First-principles data

MnP-type IrSi(111) [#62] / r2SCAN / surface formation energy: 2.06 J m⁻²
tetragonal YMg4Pd15(001) [#123] / r2SCAN / surface formation energy: 1.51 J m⁻²
monoclinic HfZrO4(111) [#4] / r2SCAN (remark: may be polar) / surface formation energy: 1.59 J m⁻²
Mn12Ge5 [R32], (02-21) surface / r2SCAN / surface formation energy: 1.31 J m⁻²
AgAsF6 [Fm-3m], (100) surface / r2SCAN / surface formation energy: 0.11 J m⁻²
cubic K2LiGaF6(110) [#225] / r2SCAN / surface formation energy: 0.52 J m⁻²
cubic Na3LaO3(110) [#221] / r2SCAN / surface formation energy: 0.74 J m⁻²
cubic Gd2CdSe4(100) [#227] / r2SCAN / surface formation energy: 0.55 J m⁻²
monoclinic K2Sn2S5(021) [#15] / r2SCAN+rVV10 / surface formation energy: 0.32 J m⁻²
orthorhombic ZrNiSi2(110) [#63], without spin polarization / r2SCAN / surface formation energy: 1.75 J m⁻²
orthorhombic P4Se5(401) [#33] / r2SCAN+D4 (remark: perhaps lowered by a distortion) / surface formation energy: 0.11 J m⁻²
Li2HfSe3 [C2/m], (10-1) surface / r2SCAN+rVV10 / surface formation energy: 0.56 J m⁻²
orthorhombic Au2ZrAl(011) [#59] / r2SCAN / surface formation energy: 1.22 J m⁻²
orthorhombic Ag2O3(130) [#43] / r2SCAN / surface formation energy: 1.07 J m⁻²
tetragonal Hf2Co(211) [#140] / r2SCAN / surface formation energy: 2.09 J m⁻²
orthorhombic Sc2FeRu2Rh3B2(111) [#55] / r2SCAN / surface formation energy: 2.57 J m⁻²